{"compound": "cubic Zr7Te", "space_group": "#225", "system": "phosphorus on the tellurium site (P_Te), on 1 of 4 sublattice sites", "method": "HSE06", "substitution energy E_sub [eV]": 0.40}